First-principles data

Calculations on CB electrons in Al₂Ge₂Sr (space group P3̄m1, No. 164) with HSE06+SOC yield a thermoelectric power (TEP) at 900 K with doping of 1e+18 per cubic centimetre of -86 μV/K, a thermoelectric power (TEP) at 900 K with doping of 1e+19 per cubic centimetre of -92 μV/K, a thermoelectric power (TEP) at 900 K with doping of 1e+20 per cubic centimetre of -130 μV/K and a thermoelectric power (TEP) at 900 K with doping of 1e+21 per cubic centimetre of -82 μV/K.
Calculations on CB electrons in AlMnSi (space group I4mm, No. 107) with HSE06+SOC yield a thermoelectric power (TEP) at 900 K with doping of 1e+18 per cubic centimetre of -793 μV/K, a thermoelectric power (TEP) at 900 K with doping of 1e+19 per cubic centimetre of -595 μV/K, a thermoelectric power (TEP) at 900 K with doping of 1e+20 per cubic centimetre of -398 μV/K and a thermoelectric power (TEP) at 900 K with doping of 1e+21 per cubic centimetre of -211 μV/K.
Calculations on Ruddlesden-Popper Fe₂O₆Sr₃ (at a temperature of 300 K) with r2SCAN+U yield a wavenumber below which modes carry 50% of the heat in a polycrystal with 100 nm grains of 94 cm-1 and a wavenumber below which modes carry 90% of the heat in a polycrystal with 100 nm grains of 351 cm-1.
Calculations on BCuS₂ (space group I4̄2d, No. 122) with r2SCAN yield a maximum Pockels coefficient r_max of 0.78 pm/V, a largest product of the cubed refractive index and the Pockels coefficient of 16.9 pm/V and a maximum electro-optic figure of merit n³r/ε (ε along the field) of 1.87 pm/V.
With r2SCAN and HSE06, we obtain for Gd₃O₇Os (space group Amm2, No. 38) (remark: signs depend on the cell's orientation) a piezoelectric coefficient d15 of 1.4 pC/N, a piezoelectric coefficient d24 of -0.5 pC/N, a piezoelectric coefficient d31 of 15.2 pC/N, a piezoelectric coefficient d32 of 8.0 pC/N and a piezoelectric coefficient d33 of -60.1 pC/N.
With r2SCAN+U, we obtain for Ag₂FeGaO₄ (space group P3̄m1, No. 164) (at a temperature of 300 K) a lattice thermal conductivity along the a axis of 19 W/m·K, a lattice thermal conductivity along the b axis of 19 W/m·K and a lattice thermal conductivity along [001] of 27 W/m·K.
Calculations on Ba₂CrO₆Ta (space group Fm3̄m, No. 225) with r2SCAN+U yield a mean on-site interatomic force constant (IFC) for Ba of 135 N/m, a mean on-site interatomic force constant (IFC) for Cr of 290 N/m, a mean on-site interatomic force constant (IFC) for Ta of 473 N/m and a mean on-site interatomic force constant (IFC) for O of 186 N/m.
With r2SCAN, we obtain for Sr3Al2Ge2 (space group Immm) a maximum phonon frequency of 388 cm-1, an arithmetic mean of the phonon frequencies of 150 cm-1, a TD derived from the average phonon frequency of 288 K, a largest gap in the phonon spectrum of 62 cm-1, a ZPE of 27.9 meV/atom and a constant-volume specific heat (Cv, 298 K) of 0.358 J/(g K).